Calculated properties

Task: estimate the BEEF-vdW result for UIrSb in F-43m, cubic.
Answer: mean atomic volume 24.1 Å³/atom

Task: estimate the OFR2 result for Hf3Zr3PdSb2 in P-62m, hexagonal (+3% biaxial strain in the (0001) plane).
Answer: mean atomic volume 21.8 Å³/atom

Task: estimate the PET-OMat-S (machine-learned potential) result for In4Al3N2P5 in R3m, rhombohedral.
Answer: mean atomic volume 20.8 Å³/atom

Task: estimate the PBEsol result for Mg2ScBiO6 in R3, rhombohedral.
Answer: mean atomic volume 11.5 Å³/atom

Q: What does HSE06 give for Fe2Al3Sn in Fd-3m, cubic?
A: The mean atomic volume is 14.4 Å³/atom.

Q: What does PBEsol give for CdGePAs in Cc, monoclinic?
A: The mean atomic volume is 23.5 Å³/atom.

Task: estimate the PBEsol result for CaSn4Se5 in R-3m, rhombohedral.
Answer: mean atomic volume 26.4 Å³/atom

Q: What does PBEsol give for Ga6AsP5 in C222, orthorhombic?
A: The mean atomic volume is 20.5 Å³/atom.

Q: What does BEEF-vdW give for TiCo2Al5 in I4/mmm, tetragonal?
A: The mean atomic volume is 13.8 Å³/atom.

Q: What does PBEsol give for Sc3Pd2Sn4 in P-6, hexagonal?
A: The mean atomic volume is 20.7 Å³/atom.

Q: What does rVV10 give for C16H4F6P2S2 in P-1, triclinic (remark: doubtful: the cell isn't fully relaxed)?
A: The mean atomic volume is 12.3 Å³/atom.

Task: estimate the rev-vdW-DF2 result for Sc2STe2 in R-3m, rhombohedral.
Answer: mean atomic volume 25.2 Å³/atom